Simulation summary

ZnCaP (No. 12) was studied in GGA-PBEsol (remark: doubtful), where its mean electronic dielectric constant ε∞ equals 11.60 and its directionally averaged long-wavelength refractive index equals 3.406.
Al2GaAs2Sb (No. 44) was studied in EV93, where its mean electronic dielectric constant ε∞ equals 10.40 and its directionally averaged long-wavelength refractive index equals 3.224.
Zn12SiGe5O24 (No. 1) was studied in r²SCAN, where its mean electronic dielectric constant ε∞ equals 3.237 and its directionally averaged long-wavelength refractive index equals 1.799.
CdBeSeTe (No. 156) was studied in GGA-PBEsol (remark: doubtful), where its mean electronic dielectric constant ε∞ equals 7.471 and its directionally averaged long-wavelength refractive index equals 2.733.
Within EV93, Sn3SiO8 (P3m1) is found to have a mean electronic dielectric constant ε∞ of 2.330, a directionally averaged long-wavelength refractive index of 1.526 and a birefringence n∥ − n⊥ relative to the optic axis of 0.008.
KCs2HSe2O8 (No. 12) was studied in GGA-PBEsol, where its mean electronic dielectric constant ε∞ equals 2.638 and its directionally averaged long-wavelength refractive index equals 1.624.
W2MgCaO8 (No. 82) was studied in GGA-PBEsol, where its mean electronic dielectric constant ε∞ equals 4.173, its directionally averaged long-wavelength refractive index equals 2.043 and its birefringence n∥ − n⊥ relative to the optic axis equals 0.031.
Within GGA-PBEsol, HgBe3Te2S2 (No. 35) (remark: doubtful) is found to have a mean electronic dielectric constant ε∞ of 8.397 and a directionally averaged long-wavelength refractive index of 2.898.